Calculated properties

Within HSE06 hybrid DFT, O interstitial near the interface of noncrystalline SiO₂ on noncrystalline InGaZnO₄ (model 2) (6.3 Å into the amorphous InGaZnO4 from interface 2, bonded to 1 Ga + 1 In + 1 Zn at charge +2, bonded to 1 Ga + 1 In + 1 Zn at charge -2) (remark: one site in one model; the defect moves or rebonds away from this site; this method missed its lab check) is found to have a +1/0 CTL referenced to the VBM of amorphous InGaZnO₄ of 1.05 eV, a trap level (+1/0) below EC of a-InGaZnO₄ of 1.57 eV, a +1/0 CTL referenced to the VBM of amorphous SiO₂ of 1.81 eV and a trap level (+1/0) below EC of a-SiO₂ of 5.67 eV.
Within r2SCAN meta-GGA, O vacancy with added N near the amorphous Al₂O₃/amorphous InGaZnO₄ interface (d_int = 6.6 Å (in a-InGaZnO₄, from interface #2)) (remark: one site in one model; one charge is only metastable; the glass itself may hold the carrier; the defect moves or rebonds away from this site; includes a wider rearrangement of the stack; an unsure charge correction; the same calculation in HSE06 missed its lab check) is found to have a +4/+3 CTL referenced to the VBM of amorphous InGaZnO₄ of 1.77 eV.